r²SCAN+rVV10 predicts that the Mo/o-Hf0.5Zr0.5O2/Mo stack in short circuit ((001)-oriented Pca2_1 film, (110)-oriented metal) (8-cation-plane ordered-alloy film, bcc Mo electrodes strained to the film's in-plane lattice, abrupt monodomain model, P referenced to cubic fluorite, P pointing up (bottom to top), one H interstitial between cation planes 1 and 2 counted from the bottom, 1 per 79 Å², charge-neutral supercell, layers numbered from the interface P points away from) (remark: not checked against measurements) has a density of states at the Fermi level in cation plane 7 of 0.0085 per eV per cation and a density of states at the Fermi level in cation plane 8 of 0.16 per eV per cation.
r²SCAN+rVV10 gives a shorted capacitor of polar (Pca21) Hf0.5Zr0.5O2 (001) between Ti-ended TiN(111) electrodes (8 cation planes thick, ordered alloy, rock-salt TiN strained to fit the film, abrupt single-domain model, polarization counted from cubic fluorite, with Ta in place of all the outermost cations and 1/2 O added for each outermost cation at its top interface, polarized toward the top interface, planes counted from the interface that the polarization points away from) (remark: not checked against measurements) a density of states at the Fermi level in cation plane 7 of 0.014 per eV per cation and a density of states at the Fermi level in cation plane 8 of 0.28 per eV per cation.
r²SCAN+rVV10 gives a shorted capacitor of wurtzite Al0.67Sc0.33N (0001) on Pt(111) and under Hf-ended HfN(111) (8 cation planes thick, ordered alloy with zigzag chains of the rarer cation, fcc Pt and rock-salt HfN strained to fit the film, abrupt single-domain model, polarized toward the top interface, planes counted from the interface that the polarization points away from) (remark: not checked against measurements) a density of states at the Fermi level in cation plane 7 of 0.0018 per eV per cation and a density of states at the Fermi level in cation plane 8 of 0.0071 per eV per cation.
r²SCAN+rVV10 gives the W/o-HfO2/W stack in short circuit ((001)-oriented Pca2_1 film, (110)-oriented metal) (8 cation planes thick, bcc W strained to fit the film, abrupt single-domain model, polarization counted from cubic fluorite, with 1/2 O added for each outermost cation at its top interface, polarized away from the top interface, planes counted from the interface that the polarization points away from) (remark: not checked against measurements) a density of states at the Fermi level in cation plane 7 of 0.0086 per eV per cation and a density of states at the Fermi level in cation plane 8 of 0.25 per eV per cation.